{"compound": "otherwise H-covered Si(110)", "system": "reaction GeCl4(g) → GeCl3* + Cl* (dissociative adsorption) at two top atoms that surface each other across a trough (bare Si and bare Si), 1.25 nm² cell", "method": "HSE06-D3(BJ)//r2SCAN+rVV10", "remark": "not checked against measurements", "pre-reaction adsorption energy, negative when bound [eV]": -0.51, "reaction energy ΔE, separated reactants → product [eV]": -3.16}
{"compound": "cerium-doped Hf₀.₅Zr₀.₅O₂, monoclinic P21/c polymorph, 6.25% cation-site doping", "system": "clamped to the polar phase's (111) plane at 0% biaxial strain, in its own lowest orientation, one quasi-random Hf15Zr15Ce2O64 cell", "method": "r2SCAN+rVV10", "remark": "not checked against measurements; the monoclinic phase is strongly distorted", "energy above the polar Pca2_1 film [meV per formula unit]": 44.7}
{"compound": "reaction Ni(tmeda)Cl2(g) + 3 SiH3N(CH3)2(g) → NiSi2(s) + tmeda(g) + 3 HN(CH3)2(g) + SiCl2(g) + 3 H2(g)", "system": "tmeda: tetramethylethylenediamine", "method": "optB88-vdW//rev-vdW-DF2", "remark": "this method missed its lab check, putting depositions too far uphill", "electronic energy of reaction [eV]": 0.37, "Gibbs free energy of reaction at 200 °C and 1 bar partial pressure of each gas [eV]": -2.21, "Gibbs free energy of reaction at 300 °C and 1 bar partial pressure of each gas [eV]": -2.73, "Gibbs free energy of reaction at 400 °C and 1 bar partial pressure of each gas [eV]": -3.24}
{"compound": "clean Si(001)-(2×1) with one subsurface Ga atom just below the reaction site", "system": "reaction SiH2Cl2(g) → SiHCl2* + H* (dissociative adsorption) at the two atoms of one dimer (bare Si and bare Si), 2.36 nm² cell", "method": "r2SCAN+rVV10", "d_Si-Si (new bond, final state) [Å]": 2.33, "bond distance of the new H-Si bond in the product state [Å]": 1.49}
{"compound": "rutile TiO₂/ZrO₂ (101) superlattice", "system": "1 and 1 cation planes in turn, stress-free, space group Pc, the ideal rutile cell's axes, single domain at 0 K and fixed strain", "method": "DFT (LDA)", "remark": "the same calculation in r2SCAN+rVV10 missed its lab check; the cell is polar, so this may be a frozen ferroelectric's response; undoped rutile TiO2 comes out much too soft", "smallest principal value of the zero-frequency dielectric tensor": 49.0, "middle eigenvalue of the static dielectric tensor": 64.0, "largest principal component of the total (electronic + ionic) static dielectric tensor": 65.4}
{"compound": "AlN (aluminium nitride)", "system": "point defect Nᵢ, charge -2, spin 1/2, about Cs symmetry, nucleus: Al with 5 N at 1.90 to 1.99 Å, 1.9 Å from the atom with the most spin, mean of 2 alike", "method": "DFT-HSE06", "remark": "this charge is never the stable one; the isotropic part lacks core polarization", "²⁷Al isotropic hyperfine coupling constant [MHz]": -35.1, "axial part b of the aluminum-27 hyperfine interaction (A∥ = A_iso + 2b) [MHz]": 2.09}
{"compound": "low-density a-InGaZnO₄ (ρ = 5.53 g/cm³)", "system": "Zn atom (bonded to 4 O; 3.60 Å from the defect) at an O vacancy (charge +2; the missing O was bonded to 3 In and 1 Ga; nearest metals Ga at 2.1 Å, In at 2.4 Å, In at 2.4 Å, In at 2.6 Å and In at 3.1 Å)", "method": "HSE06 on r2SCAN geometries", "remark": "such values missed their lab check; a learned potential made the glass", "⁶⁷Zn quadrupolar coupling constant C_Q [MHz]": 13.8}
{"compound": "polar orthorhombic (Pca21) ZrO2 with Sc on 6.25% of the cation sites and compensating vacancies on 1.56% of the O sites", "system": "(111) film at -1% biaxial strain, one quasi-random Zr30Sc2O63 cell, uniform polarization reversal through the tetragonal structure", "method": "DFT-r2SCAN", "remark": "not checked against measurements", "energy difference between the reversed and initial states at fixed dopant positions [meV per formula unit]": 2.8, "spontaneous polarisation along c, taken as half the switched charge [μC cm⁻²]": 49.7}
{"compound": "the reaction CH3CH* → CH2CH* + H* on Al/Ni-terminated NiAl(110)", "method": "RPBE//rev-vdW-DF2", "activation barrier relative to the adsorbed reactant [eV]": 0.76}
{"compound": "H loss from cyclo[C(CH₂CH₂)CHCHCHCH]* to the surface, giving cyclo[C(CHCH₂)CHCHCHCH]* + H*, on Mo(110)", "method": "rev-vdW-DF2", "remark": "this method missed its lab check", "activation barrier relative to the adsorbed reactant [eV]": 0.16}
{"compound": "gaseous TeH(SMe)", "system": "name: hydrido(methanethiolato)tellurium", "method": "ωB97M-V//ωB97X-D3(BJ)", "remark": "not checked against measurements", "first vertical ionization energy [eV]": 8.63, "adiabatic ionisation energy [eV]": 8.09, "AEA [eV]": 0.82, "E(neutral) − E(anion) at the anion's equilibrium geometry [eV]": 1.78}
{"compound": "polar orthorhombic (Pca21) HfO2 with Si on 3.12% of the cation sites and Sn on 3.12% of the cation sites", "system": "stress-free, one quasi-random Hf30SiSnO64 cell", "method": "DFT-HSE06", "remark": "not checked against measurements", "lattice parameter a [Å]": 5.280, "b-axis lattice parameter [Å]": 5.017, "unit-cell dimension along the c axis [Å]": 5.052}
{"compound": "AlCl3 adsorbed on amorphous Si3N4 with 4.3 F and 4.3 NH per nm²", "system": "coverage 0.86 per nm², intact", "method": "HSE06-D3//r2SCAN+rVV10", "remark": "not checked against measurements; one small patch, and a learned potential made the glass; the surface is metastable, as it has a lower form", "adsorption energy per half Al₂Cl₆ molecule consumed, free Al₂Cl₆ as reference [eV]": -1.18}
{"compound": "2H-MoTe₂ (space group P63/mmc) with Re replacing 4.17% of the Mo atoms (5.4×10²⁰ cm⁻³)", "system": "bulk layered crystal, periodic array of neutral dopants, at the undoped r2SCAN+rVV10 lattice, site symmetry mm2, no spin-orbit coupling", "method": "r2SCAN on r2SCAN+rVV10 geometries", "remark": "not checked against measurements; another form is close in energy, and other methods may prefer it", "energy of the conduction valley at K relative to the band edge (undoped host) [eV]": 0.139, "change on doping in the energy of the conduction valley at K relative to the band edge [eV]": -0.029, "depth of the valence valley at K below the valence band edge (undoped host) [eV]": 0.071, "change on doping in the depth of the valence valley at K below the valence band edge [eV]": -0.012}
{"compound": "a-InGaO (In:Ga = 2:1)", "system": "Ga atom (bonded to 4 O at 1.83 to 1.93 Å), defect-free, quenched sample 2", "method": "DFT-r2SCAN", "remark": "such values missed their lab check; a learned potential made the glass; the sign means little, as η is near 1", "⁷¹Ga quadrupole coupling constant (C_Q) [MHz]": -16.4, "asymmetry ηQ of the quadrupole coupling tensor": 0.91}
{"compound": "amorphous multicomponent oxide with In, Ga and Zn cations in a mole ratio of 3:1:2", "system": "Zn atom (bonded to 4 O; 2.46 Å from the defect) at interstitial H (charge +1; as a hydroxyl; nearest metals Zn at 2.3 Å, Zn at 2.5 Å, Zn at 2.5 Å, In at 2.6 Å and In at 2.7 Å)", "method": "DFT-r2SCAN", "remark": "not checked against measurements; a learned potential made the glass; without the cell's charged background, about 0.2 eV higher per unit of positive charge; with the core hole its sign may differ", "Zn 1s BE shift (initial state only) vs. mean Zn BE of the defect-free film [eV]": 0.00, "initial-state zinc 1s core-electron binding energy minus that of the same atom without the defect [eV]": -0.11}
{"compound": "gaseous TeO3⁺", "system": "doublet, cation of: tellurium trioxide", "method": "ωB97X-D3(BJ)", "tellurium–oxygen distance (centre to ligand) [Å]": 1.901, "O-Te-O bond angle (min.) [deg]": 95, "maximum O-Te-O angle [deg]": 99}
{"compound": "single gas-phase pair of neutral Pd and Lu atoms", "system": "lowest electronic state found, spin-unrestricted", "method": "scalar-relativistic Hartree-Fock", "remark": "unlike r2SCAN's", "number of excess majority-spin electrons at a distance of 1 Å": 3, "number of excess majority-spin electrons at a distance of 1.1 Å": 3}
{"compound": "sapphire (Al2O3)", "system": "Bi substitutional on Al, minimum-energy configuration at every charge state", "method": "DFT-HSE06", "remark": "the supercell may bias an open shell's anisotropy; not checked against measurements", "linear strain dependence of the formation energy under in-plane biaxial tension on (001), defect charge +1, Fermi level pinned at the valence band edge [meV/%]": -364, "dE^f/dε under [100] uniaxial tension, charge state +1, EF = EV [meV/%]": -128}
{"compound": "the reaction hfac* + CH3OH* → Hhfac* + CH3O* on Ru(0001)", "system": "Hhfac: hexafluoroacetylacetone (enol), hfac: hexafluoroacetylacetonate", "method": "rev-vdW-DF2", "remark": "this method missed its lab check; a lower minimum lies just before the saddle", "activation energy relative to the separately adsorbed reactants [eV]": 0.05}
{"compound": "single gas-phase pair of neutral Mg and Si atoms", "system": "lowest electronic state found, relative to the separate atoms", "method": "scalar-relativistic LDA", "remark": "not checked against measurements", "interaction energy ΔE_int at 0.1 Å [eV]": 12401.2, "interaction energy ΔE_int at 0.125 Å [eV]": 8704.0, "interaction energy ΔE_int at 0.15 Å [eV]": 6422.0, "interaction energy ΔE_int at 0.2 Å [eV]": 3796.1, "interaction energy ΔE_int at 0.25 Å [eV]": 2391.0, "interaction energy ΔE_int at 0.3 Å [eV]": 1585.8}
{"compound": "wurtzite GaN", "space_group": "P63mc", "system": "interstitial F, charge +1, C1 symmetry, local vibrational mode: the 2nd highest of 2, in a phonon gap", "method": "PBEsol at r2SCAN's lattice", "remark": "its lab check passed, but had no case like this", "vibrational frequency in the harmonic approximation [cm^-1]": 410}
{"compound": "gas-phase dissociation SiMe2(OSiMe3)2⁺ → (CH3)3SiOSi(CH3)OSi(CH3)3 + CH3⁺", "system": "parent molecule: octamethyltrisiloxane", "method": "ωB97M-V//ωB97X-D3(BJ)", "remark": "not checked against measurements", "D(0 K) [eV]": 4.97}
{"compound": "HF on the 0.25 ML fcc-O (2×2) precovered Pt(111) surface", "system": "coverage 0.94 per nm², intact", "method": "r2SCAN+rVV10", "remark": "not checked against measurements", "adsorption energy, negative when adsorption is favourable [eV]": -0.32}
{"compound": "an adatom of Al on free-standing monolayer 1T-HfSe2", "method": "rev-vdW-DF2", "remark": "depends on the cell's size; not checked against measurements", "binding energy of the free neutral atom to the sheet (positive if bound) [eV]": 2.44}
{"compound": "Cd-doped InAs (F-43m, 6.6×10²⁰ cm⁻³, 3.7% of In sites substituted)", "system": "periodic array of neutral dopants, at the undoped r2SCAN+rVV10 lattice, no spin-orbit coupling", "method": "DFT-r2SCAN", "remark": "not checked against measurements", "calculated intrinsic band gap of the host material [eV]": 0.128}
{"compound": "Ga–N bond scission in GaCl₂(H₂O)-NH₂, a molecular model of GaN, via acidic hydrolysis with H₃O⁺ in water", "system": "3 further explicit waters, etchant at 1 mol/L, hydrolysis", "method": "ωB97M-V/SMD//B3LYP-D4", "remark": "this method missed its lab check; the metal has fewer neighbors than in many solids, so may react far more easily than its film; the metal may hold too few waters; ωB97M-V's barriers on metals are below measured ones", "activation free energy at 25 °C (largest rise from the reactants or any earlier minimum) [kJ mol⁻¹]": 57.4, "log10 of the pseudo-first-order Eyring rate constant per bond in s⁻¹ at 25 °C and 1 mol/L etchant": 2.7}
{"compound": "baddeleyite-type hafnium(IV) oxide", "system": "point defect Ni_{Hf}, net spin 1 μB at charge -1 and 2 μB at charge -2", "method": "DFT-r2SCAN", "remark": "the spin is unsure; the host also self-traps holes; such energies were too low in their lab check", "Eem for hole capture at q = -2 (vertical, if radiative) [eV]": 0.29, "vertical photoionization energy for hole emission from charge state -1 [eV]": 2.28}
{"compound": "wurtzite ZnO", "space_group": "P63mc", "system": "Si on Zn's site, in its lowest form at each charge", "method": "DFT-r2SCAN", "remark": "not checked against measurements", "relaxation volume in charge state +2 with the Fermi level at the valence band maximum [Å³]": 2.0, "ΔV_rel (q = +2, EF = EC) [Å³]": 5.3, "linear strain dependence of the formation energy under in-plane biaxial tension on (001), defect charge +2, Fermi level pinned at the valence band edge [meV/%]": -42, "dE^f/dε under [100] uniaxial tension, charge state +2, EF = EV [meV/%]": -11}
{"compound": "Cu3P", "space_group": "P63cm", "system": "r2SCAN structure", "method": "DFT-PBEsol", "vF (Fermi-surface average) [×10⁵ m/s]": 5.84}
{"compound": "zinc-blende GeSi", "space_group": "F-43m", "system": "Be on Ge's site, ordered model, charge -2, no free-carrier scattering, 1e20 defects/cm³", "method": "HSE06 (partly with r2SCAN force constants) + T-matrix and Boltzmann transport", "remark": "the same calculation in r2SCAN missed its lab check on dopants that give free carriers; from a small supercell, whose images affect the defect strongly; the real, disordered material conducts heat much less well", "LTC at 300 K with a 20 nm boundary MFP [W/(m·K)]": 8.69, "LTC at 300 K with a 100 nm boundary MFP [W/(m·K)]": 20.4, "LTC at 300 K with a 1000 nm boundary MFP [W/(m·K)]": 45.0}
{"compound": "Al(N(CH₃)₂)3Cl on Al-terminated Al₃Ta(110)", "method": "rev-vdW-DF2", "Bader charge on the adsorbate (net) [e]": -1.17, "ΔΦ upon adsorption (1 adsorbate per 1.86 nm²) [eV]": -0.19, "ω_max of the adsorbate (harmonic) [cm^-1]": 3066}